HSEsol predicts that a (11-20) slab of Nb2Mo3 in R-3m, No. 166 (9.0 Å thick film) has a computed band gap of 0.00 eV.
HSE06 predicts that Fr2Zn2Te3 in C2/m has a computed band gap of 1.37 eV.